The In_Pd defect in PdTe5 in P2/m, no. 10 (substituted fraction x = 1/4) was studied in r2SCAN+rVV10, where its density of states within about 0.4 eV of the Fermi energy equals 0.426 states/eV per atom.
Within r2SCAN, the (110) surface of RhPt4Al5 in P4/m (19.1 Å film) is found to have a density of states within about 0.2 eV of the Fermi energy of 0.350 states/eV per atom.